Simulation summary

crystal  symmetry  system  functional  remark  result
SmLa  R-3m  -  SevenNet-0 (machine-learned potential)  without LO-TO splitting  highest optical phonon frequency at Γ 68 cm⁻¹
tin(IV) selenide  P4_2/mnm, no. 136  -  PET-OMat-S+D3(BJ) (machine-learned potential)  -  min. optical phonon freq. at Γ (imag. as negative) -64.83 cm⁻¹
Au2S3Sn  Cc, no. 9  -  DFT-PBE  -  effective mass of electrons 0.69 m₀
Na2O4SnSr  P-6m2, no. 187  +1.6% uniaxial strain along [0001]  DFT-PBE  doubtful  harmonic mean of the directional hole effective masses 2.861 m₀
Bi3InN4  Pm-3m  -  PET-MAD-S 1.6 (machine-learned potential)  -  mean atomic volume 16 Å³ per atom
GaInSc2Se6  R3, no. 146  +3% biaxial strain in the (0001) plane  DFT-r2SCAN  -  perpendicular strain ε⊥ along the (0001) normal -2.741 %
As2K  Fd-3m, no. 227  -  DFT-r2SCAN  -  compression modulus 47 GPa
AgGa2Li  Fm-3m, no. 225  on the lattice of LiPdGa2  vdW-DF2  -  min. optical phonon freq. at Γ (imag. as negative) 124.6 cm⁻¹